Calculated properties

formula & system & functional & result \\
\hline
gaseous Ni(OAc) & name: (acetato)nickel & ωB97X-D3(BJ) & Ni(center)–O(ligand) distance 2.006 angstrom; ∠O–Ni–O 66 degrees \\
Ni(CH$_{2}$CHCH$_{2}$)$_{2}$ + HCOOH → Ni(CH$_{2}$CHCH$_{2}$)(HCOO) + CH$_{3}$CHCH$_{2}$ (gas-phase protonolysis) & - & ωB97X-D3(BJ) & Ni-O distance (new bond, first product) 1.97 angstrom; MBO(Ni–O) for the new bond in the first product 0.99; Hirshfeld atomic charge of nickel in product 1 0.18 e; H-C distance (new bond, second product) 1.10 angstrom; H-C Mayer BO (bond formed, product 2) 0.96 \\